Calculated properties

1. ZrGeO4 (I41/a), (001) surface: r²SCAN E_ads of intact H2O with the calculation's own functional -1.00 eV
2. inverse spinel Ga2MgO4 (#74), (001) surface plane: r²SCAN E_ads of intact H2O with the calculation's own functional -1.52 eV
3. Zr3GeO8 (#121), (001) surface plane: r²SCAN E_ads of intact H2O with the calculation's own functional -1.18 eV
4. Ac6NpO12 (R-3), (0001) surface: r²SCAN E_ads of intact H2O with the calculation's own functional -0.80 eV
5. HfSiO4 (#141), (100) surface plane: r²SCAN E_ads of intact H2O with the calculation's own functional -1.11 eV